Calculated properties

Within r2SCAN+rVV10, Ba-doped monoclinic HfO<sub>2</sub> (P21/c) with Ba on 6.25% of cation sites and charge-compensating vacancies on 3.12% of O sites (on a (111) polar-phase template at 0% epitaxial strain, in its own energetically favored orientation, one Hf<sub>30</sub>Ba<sub>2</sub>O<sub>62</sub> quasirandom configuration) (remark: the monoclinic phase is strongly distorted) is found to have a mean Born effective charge on Ba atoms of 2.83 e, a mean Born effective charge on Hf atoms of 5.13 e and a mean Born effective charge on O atoms of -2.57 e.